DFT results

Compound	Space group	Case	Theory	Remark	Result
Ti_i in a-SiN:H ([H] = 20 at.%)	-	charge q = +2, E_F − E_VBM = E_g/2, mean of the per-cell minimum-energy sites	DD-PBE0 on r2SCAN geometries	not checked against measurements; the glass is a bond-switching model	solution energy relative to an isolated Ti atom -3.76 eV
Ge atom dissolved interstitially in amorphous W2C	-	atom relaxed after insertion at the largest voids, unweighted mean over sites	r²SCAN	not checked against measurements; a learned potential made the glass; an estimate, as the glass settled further at some sites	solution energy with respect to elemental bulk Ge 1.08 eV
NbB2	#191	point defect Pd_B	r²SCAN	not checked against measurements; the ideal crystal is unstable in this method	solution energy of Pd relative to bulk Pd and bulk B 2.24 eV
RuSi	#221	point defect Ni_i	optB86b-vdW on r2SCAN geometries	not checked against measurements	Ni defect formation energy (reference: elemental bulk Ni) 5.23 eV
NiSi2	#225	point defect Ag_Ni	optB86b-vdW on r2SCAN geometries	not checked against measurements	solution energy of Ag relative to bulk Ag and bulk Ni 3.40 eV
W2C	#162	point defect Bi_C, lowest-energy inequivalent site, rich limits bounded by the elemental phases or spontaneous vacancy formation, competing compounds not considered	optB86b-vdW on r2SCAN geometries	not checked against measurements	Bi impurity formation energy in the W-rich limit, referenced to bulk Bi 8.88 eV; Bi impurity formation energy in the C-rich limit, referenced to bulk Bi 9.04 eV
Ir atom dissolved interstitially in amorphous Si4O5N2	-	charge q = +2, E_F − E_VBM = E_g/2, mean of the per-cell minimum-energy sites	HSE06 on r2SCAN geometries	not checked against measurements; a learned potential made the glass	solution energy relative to an isolated Ir atom -0.89 eV
TiTaN2	#141	point defect Be_Ta, alloy with an ordered atomic arrangement	optB86b-vdW on r2SCAN geometries	not checked against measurements	solution energy of Be relative to bulk Be and bulk Ta 0.76 eV